DFT results

orthorhombic SnSi3O8 [Pmm2] | GGA-PBE | volume 9.2 Å³ per atom
monoclinic SnSiO4 [Pc], ε_[010] = +2%, uniaxial | r²SCAN (remark: doubtful) | hole mass (harmonic mean over directions) 5.183 m_e
hexagonal ZrSSe [P-6m2] | rev-vdW-DF2 | computed band gap 0.00 eV [lab value: ZrSSe (P-3m1): band gap = 1.46 eV (single crystal, n-type, approximate)]
hexagonal La2Hg [P63/mmc] | GGA-PBEsol | density of states within about 0.2 eV of the Fermi level 1.360 states/eV per atom
monoclinic WMo7N8 [Cm], -1.5% (010) biaxial strain | SevenNet-0 (machine-learned potential) | energy relative to the unstrained cell 7.390 meV/atom | mean in-plane stress, positive in tension -6.436 GPa
ReBC [P63mc] | optB86b-vdW | density of states within about 0.2 eV of the Fermi level 0.248 states/eV per atom
tetragonal In2GaAlN4 [I-4] | GGA-PBEsol | lattice constant a 4.732 Å | lattice constant c 9.280 Å | density 6.111 g/cm³ | mean distance to the nearest neighbour 1.971 Å | shortest distance from Al to its first shell of neighbours 1.899 Å | longest distance from Al to its first shell of neighbours 1.899 Å
Ti3Mn3Si8 [Pmm2] | GGA-PBE | net magnetic moment 0.00 μB per atom